Simulation summary

crystal	space group	system	theory	remark	highest Γ-point phonon frequency [cm-1]
PbZr₃Ba₄O₁₂	Im3̄m, No. 229	-1.6% uniaxial strain along [111]	DFT (r2SCAN)	without LO-TO splitting	769